HoAs (Fm-3m) / DFT-PBE / crystal density: 8.21 g/cm3 / signed distance to the hull of all other phases (positive above): -376 meV atom⁻¹ / total density of states (TDOS) at E_F: 0.11 per eV per atom
Na2RuTaO6 (P21/c) / DFT (r2SCAN) / heat of formation: -2.15 eV per atom
monoclinic Gd3CuO6 (No. 12) / DFT (r2SCAN) / atomic volume: 14.2 Å^3/atom
orthorhombic RbCu2As4 (No. 64) / r²SCAN+rVV10 / crystal density: 5.46 g/cm3 / signed distance to the hull of all other phases (positive above): 43 meV atom⁻¹ / E_coh per atom: 3.24 eV per atom / total density of states (TDOS) at E_F: 0.32 per eV per atom
monoclinic Li2Ni2TiO5 (No. 8) / r²SCAN+U / crystal density: 4.77 g/cm3 / signed distance to the hull of all other phases (positive above): 60 meV atom⁻¹
triclinic LiCoO2 (lithium cobaltate) (No. 2) / hybrid DFT (HSE06) / calculated min. direct gap: 2.76 eV
hexagonal Th2FeOs3 (No. 194) / DFT (r2SCAN) / crystal density: 16.13 g/cm3 / E_coh per atom: 7.00 eV per atom / total density of states (TDOS) at E_F: 1.058 per eV per atom
tetragonal NaTlSn2 (No. 139) / derived from the RPA on formation and cohesion (on PBEsol's orbitals) / E_form(RPA) normalised by the number of Na atoms: -0.45 eV